Simulation summary

HSE06 on r2SCAN geometries gives an In atom (bonded to 6 O; 3.73 Å from the defect) at an O vacancy holding one H (charge +1; as H on metal; the missing O was bonded to 1 In, 1 Ga and 2 Zn; nearest metals Zn at 1.9 Å, Zn at 1.9 Å, In at 2.3 Å, Ga at 2.9 Å and Ga at 3.6 Å) in non-crystalline In–Ga–Zn oxide with [In]:[Ga]:[Zn] = 1:1:2 (remark: such values missed their lab check, which had only other elements; a learned potential made the glass) a quadrupole coupling C_Q of ¹¹⁵In of -267 MHz.